Computed values

| compound | symmetry | case | method | remark | E$_{surf}$ [J/m²] |
|---|---|---|---|---|---|
| (010) NiCoFe surface | Imm2, orthorhombic | 5.3 Å thick layer | MEAM (force field) | - | 2.23 |
| ScHf2C3 | P-3m1 | (10-10) surface, 8.5 Å film | GGA-PBEsol | - | 3.90 |
| (100) ordered Cd$_{0.6}$Hg$_{0.4}$Se$_{0.2}$Te$_{0.8}$ surface | I$\bar{4}$m2, tetragonal | 9.3 Å thick layer | WC | doubtful: it includes the strain energy of another functional's geometry | 0.29 |
| (010) Cr$_2$Nb$_2$CN surface | P2$_1$/m, monoclinic | 7.6 Å thick layer | r²SCAN | doubtful: it includes the strain energy of another functional's geometry | 2.85 |
| (110) TlCsClI surface | P4mm, tetragonal | 3.4 Å thick layer | PET-OMat-S+D3(BJ) (machine-learned potential) | - | 0.16 |
| (001) B19 IrMo surface | - | 4.8 Å thick layer | vdW-DF-cx | doubtful: it includes the strain energy of another functional's geometry | 3.18 |
| ZnSnO3 | C2/m | (001) surface, 7.7 Å film | GGA-PBE | - | 0.77 |
| SnGe4STe4 | R3m | (11-20) surface, 6.3 Å film | WC | - | 0.48 |
| (10$\bar{1}$0) AgYMg surface | P$\bar{6}$2m, hexagonal | 13.1 Å thick layer | optB88-vdW | doubtful: it includes the strain energy of another functional's geometry | 1.37 |
| Si3C2Ge | Imm2 | (100) surface, 4.8 Å film | PET-OMAD-S (machine-learned potential) | - | 1.78 |
| (0001) ordered W$_{0.25}$Mo$_{0.75}$ surface | R$\bar{3}$m, rhombohedral | 4.6 Å thick layer | EAM (force field) | - | 2.94 |
| (110) thortveitite-type indium germanate surface | C2/m, monoclinic | 15.7 Å thick layer | GGA-PBEsol | - | 0.94 |
| (11$\bar{2}$0) AlGaNAs surface | R3m, rhombohedral | 5.3 Å thick layer | PW91 | doubtful: it includes the strain energy of another functional's geometry | 0.38 |
| Re | P63/mmc | (10-11) surface, 8.7 Å film | GGA-PBE | - | 3.17 |
| Ta$_2$Si (ditantalum silicide) | I4/mcm, tetragonal | (101) surface plane, 9.7 Å thick layer | GGA-PBE | doubtful: it includes the strain energy of another functional's geometry | 2.71 |
| (010) AlAgSeTe surface | Cc, monoclinic | 4.4 Å thick layer | GGA-PBE | - | 0.20 |
| AlTaO$_4$ (aluminium tantalate) | P2/c, monoclinic | (001) surface plane, 4.9 Å thick layer | CHGNet 0.3.0+D3(BJ) (machine-learned potential) | - | 1.28 |
| (11$\bar{2}$0) FeNi surface | P$\bar{6}$m2, hexagonal | 7.4 Å thick layer | MEAM (force field) | - | 2.14 |
| (100) Mo$_5$Ti surface | P2/m, monoclinic | 11.0 Å thick layer | MACE-MPA-0 (machine-learned potential) | - | 3.30 |
| (101) CoNb$_4$Si surface | P4/mcc, tetragonal | 3.9 Å thick layer | PET-OMAD-S (machine-learned potential) | - | 2.44 |
| (110) NiRuHf$_2$ surface | P4/mmm, tetragonal | 4.5 Å thick layer | GGA-PBEsol | doubtful: it includes the strain energy of another functional's geometry | 2.05 |
| YSc2In2N5 | Immm | (010) surface, 9.3 Å film | GGA-PBEsol | - | 1.02 |
| (001) Al$_3$Ru$_2$ surface | I4/mmm, tetragonal | 21.4 Å thick layer | revPBE | doubtful: it includes the strain energy of another functional's geometry | 1.20 |
| (11$\bar{2}$0) AlB2-type yttrium diboride surface | - | 8.2 Å thick layer | r²SCAN | - | 2.10 |
| (001) PtTiSi surface | Pnma, orthorhombic | 14.8 Å thick layer | PET-OMat-S (machine-learned potential) | - | 2.08 |
| HfTiSi4 | F222 | (110) surface, 4.2 Å film | SevenNet-l3i5 (machine-learned potential) | - | 1.91 |
| (010) GaLi$_2$ surface | Cmcm, orthorhombic | 9.4 Å thick layer | PET-OMAD-S (machine-learned potential) | - | 1.20 |
| (110) beta′-CdAg surface | - | 11.7 Å thick layer | WC | doubtful: it includes the strain energy of another functional's geometry | 0.91 |
| (100) Co$_2$CaAs$_2$ surface | I4/mmm, tetragonal | 4.0 Å thick layer | PET-OMat-S (machine-learned potential) | - | 0.86 |
| (11$\bar{2}$0) CuNi surface | P$\bar{6}$m2, hexagonal | 8.6 Å thick layer | MEAM (force field) | - | 1.61 |
| (11$\bar{2}$0) ZnSiBi$_2$ surface | R3m, rhombohedral | 9.0 Å thick layer | r²SCAN+SOC | doubtful: it includes the strain energy of another functional's geometry | 0.38 |
| (100) BiCdS$_2$Br surface | C2/m, monoclinic | 13.3 Å thick layer | GGA-PBEsol | doubtful: it includes the strain energy of another functional's geometry | 0.47 |